Calculated properties

According to r2SCAN+rVV10, MDH in Pna2₁, no. 33 has a computed band gap of 5.89 eV.

According to r2SCAN+D4, As1 O3 Sc1 in R3m, no. 160 has a computed band gap of 4.63 eV.